DFT results

double perovskite LiLa<sub>2</sub>TaO<sub>6</sub>
functional: PBEsol
wavenumber of the lowest-lying optical phonon at the Brillouin zone centre (negative if imaginary): 63.55 cm-1
orientationally averaged electronic relative permittivity ε<sub>r</sub>,∞: 4.826
long-wavelength index of refraction (isotropic average): 2.197

Mg2YCu2 (I4/mmm)
functional: SevenNet-0 (machine-learned potential)
arithmetic mean of the Voigt and Reuss shear moduli: 8.42 GPa
modulus of elasticity (Hill average): 24.06 GPa
C11: 61.07 GPa
C12: 59.87 GPa
C13: 46.23 GPa
C33: 76.13 GPa

PbGe<sub>3</sub>Si<sub>2</sub>N<sub>8</sub> (R3m, rhombohedral)
functional: PET-OMat-S (machine-learned potential)
average volume per atom: 10 A^3/atom

SrPbAlTaO<sub>6</sub> (F-43m, cubic)
functional: LDA
remark: doubtful
direction-averaged hole mass m<sub>h</sub> (harmonic mean): 1.348 m_e

wurtzite InP (P63mc), -2.4% uniaxial strain along [11-20]
functional: r2SCAN
wavenumber of the lowest-lying optical phonon at the Brillouin zone centre (negative if imaginary): 52.63 cm-1

NiO (R-3m, rhombohedral), -0.75% [11-20] uniaxial strain
functional: r2SCAN
magnetic moment per atom: 0.0 μB/atom

Mg3Y6Cu2Ni (Cmmm), -1% biaxial strain in the (010) plane
functional: r2SCAN
average volume per atom: 24 A^3/atom

Au<sub>2</sub>In<sub>2</sub>TeSe<sub>3</sub> (P1, triclinic)
functional: r2SCAN
electron effective mass: 0.49 m_e

CaCu2Se2 (P-3m1)
functional: PBEsol
C44: -3.55 GPa

Ba<sub>2</sub>SrY (Pmmm, orthorhombic)
functional: PBEsol
bulk modulus K: 15 GPa

ScRhAu<sub>2</sub> (P4/mmm, tetragonal), -1.5% [110] uniaxial strain
functional: PBEsol
wavenumber of the lowest-lying optical phonon at the Brillouin zone centre (negative if imaginary): 98.11 cm-1

Ag2TiCrS4 (P2/m)
functional: PBEsol
v<sub>L</sub> (polycrystal): 4.609 km s⁻¹
S-wave velocity of the polycrystalline material: 2.250 km s⁻¹
Θ<sub>D</sub> (elastic): 287.8 K

WV<sub>2</sub> (Fd-3m, cubic)
functional: SevenNet-l3i5 (machine-learned potential)
arithmetic mean of the Voigt and Reuss shear moduli: 27.85 GPa
modulus of elasticity (Hill average): 80.11 GPa
C11: 275.5 GPa
C12: 185.2 GPa
C44: 19.94 GPa
Poisson's ratio (Voigt–Reuss–Hill average): 0.438

K2CaMgAs2 (P-4m2)
functional: PBEsol
remark: doubtful
total (electronic + ionic) dielectric constant: 13

CdSnTe<sub>2</sub> (R-3m, rhombohedral)
functional: PET-OMAD-S (machine-learned potential)
formation energy from the elements: -0.3 eV/atom

In4Al3As2Sb5 (R3m)
functional: BEEF-vdW
remark: without LO-TO splitting
maximum zone-center phonon frequency (no LO-TO splitting): 333 cm-1

ordered Hf<sub>0.5</sub>Ti<sub>1.5</sub>Ge (Fmm2, orthorhombic)
functional: PET-OMat-S (machine-learned potential)
arithmetic mean of the Voigt and Reuss shear moduli: 83.24 GPa
modulus of elasticity (Hill average): 204.9 GPa
maximum zone-centre vibrational frequency of the computational cell: 310.4 cm-1
energy relative to the composition-weighted average of Hf<sub>2</sub>Ge and Ti<sub>2</sub>Ge in their I4/mcm forms: 20.46 meV per atom
Poisson's ratio (Voigt–Reuss–Hill average): 0.231
v<sub>L</sub> (polycrystal): 5.627 km s⁻¹

BaAsF (Cmcm, orthorhombic), +2% isotropic strain within the (001) plane
functional: PET-MAD-S 1.6 (machine-learned potential)
E(ε) − E(0): 5.293 meV per atom
average in-plane stress (tensile positive): 1.649 GPa

Ag<sub>2</sub>Sc<sub>2</sub>S<sub>3</sub>Se (C2, monoclinic), -2% isotropic strain within the (001) plane
functional: PBEsol
remark: without LO-TO splitting
maximum zone-center phonon frequency (no LO-TO splitting): 356 cm-1

AgTaO<sub>3</sub> (R-3c, rhombohedral)
functional: PBEsol
length of lattice vector a: 5.478 Å
lattice parameter c: 13.82 Å
crystal density: 9.344 g/cm^3
⟨d<sub>NN</sub>⟩: 2.066 Å
experimental value: AgTaO3 (perovskite type): density 9.244 g/cm³ (X-ray cell volume)

Co<sub>3</sub>Ga (I4/mmm, tetragonal)
functional: SevenNet-0 (machine-learned potential)
maximum zone-centre vibrational frequency of the computational cell: 248.4 cm-1

ScTiFe<sub>4</sub> (F-43m, cubic)
functional: r2SCAN+rVV10
remark: doubtful
formation energy from the elements: -0.2 eV/atom

TlNaCdO2 (C2/m)
functional: HSE06
remark: doubtful: two programs disagree under PBEsol
length of lattice vector a: 12.76 Å

Ga<sub>2</sub>AlP<sub>2</sub>As (Cm, monoclinic), -0.8% [100] uniaxial strain
functional: GFN1-xTB (tight binding)
average volume per atom: 22 A^3/atom

CaRhAs (P-6m2, hexagonal)
functional: SevenNet-l3i5 (machine-learned potential)
C44: 26.63 GPa
Poisson's ratio (Voigt–Reuss–Hill average): 0.387
v<sub>L</sub> (polycrystal): 4.335 km s⁻¹
S-wave velocity of the polycrystalline material: 1.860 km s⁻¹
Θ<sub>D</sub> (elastic): 226.1 K

MgLa<sub>2</sub>Al<sub>7</sub> (P-4m2, tetragonal)
functional: PBEsol
bulk modulus K: 69 GPa

Zr<sub>2</sub>Pt<sub>2</sub>GaAs (I-42d, tetragonal), at the lattice parameters of Zr<sub>2</sub>Pt<sub>2</sub>GaSb
functional: PBEsol
computed min. direct gap: 1.032 eV

Ba5Sb2P2 (Cc)
functional: r2SCAN+rVV10
direction-averaged hole mass m<sub>h</sub> (harmonic mean): 0.651 m_e
energy relative to the composition-weighted average of Ba<sub>5</sub>P<sub>4</sub> and Ba<sub>5</sub>Sb<sub>4</sub> in their Cmce forms: 31.23 meV per atom

BePb2Sn3Te6 (C2/m)
functional: HSE12s+SOC
remark: doubtful: the gap is so narrow that the bands may be crossed or inverted
computed band gap E<sub>g</sub>: 0.1 eV

TiRuCoGa (F-43m, cubic), 4 GPa
functional: r2SCAN
average volume per atom: 13 A^3/atom

CuGaCl<sub>4</sub> (I-4, tetragonal), +2% isotropic strain within the (001) plane
functional: PBEsol
remark: without LO-TO splitting
maximum zone-center phonon frequency (no LO-TO splitting): 353 cm-1

MgHf4InC2 (P-6m2)
functional: SevenNet-0 (machine-learned potential)
bulk modulus K: 105 GPa